Simulation summary

Q: What does ωB97M-V//r2SCAN+rVV10 give for the reaction Zr(CF3COO)3* + F* + CF3COOH(g) → Zr(CF3COO)4* + HF(g) at a top Zr atom (originally bonded to 6 F; already out on the surface, 6.4 Å from its lattice site) on fluorinated monoclinic ZrO2(-111), with 18.0 F per nm² (in a rebuilt form of the surface, 1.33 nm² cell) (remark: not checked against measurements; crowded by its periodic images; includes a rearrangement of the surface; the surface has many rebuilt forms, and lower ones may exist; the surface is metastable, as it has a lower form)?
A: The reaction energy ΔE for taking up the ligand is -0.63 eV.

Q: What does rev-vdW-DF2//r2SCAN+rVV10 give for the reaction Fe(CH3)2* + F* + CH4(g) → Fe(CH3)3* + HF(g) at a top Fe atom (originally bonded to 5 F) on fivefold site of FeF3(01-12) (cell area 1.33 nm²) (remark: not checked against measurements; a state may be metastable; its electronic state is in doubt)?
A: The reaction energy ΔE for taking up the ligand is 1.20 eV.

Q: What does HSE06-D3(BJ)//r2SCAN+rVV10 give for the reaction Ga(OCH3)* + Cl* + CH3OH(g) → Ga(OCH3)2* + HCl(g) at a top Ga atom (originally bonded to 3 N and 2 Cl) on GaN (0001) slab carrying 0.75 Cl per top Ga (cell area 1.05 nm²) (remark: not checked against measurements; a state may be metastable; the polar slab has an unscreened field)?
A: The reaction energy ΔE for taking up the ligand is 0.35 eV.

Task: estimate the ωB97M-V//r2SCAN+rVV10 result for the reaction YCl3(N2H4)* + N2H4(g) → YCl3(N2H4)2* at a top Y atom (originally bonded to 5 O) on bare bixbyite Y2O3(111) (1.94 nm² cell) (remark: not checked against measurements; a state may be metastable).
Answer: reaction energy ΔE for taking up the ligand -0.93 eV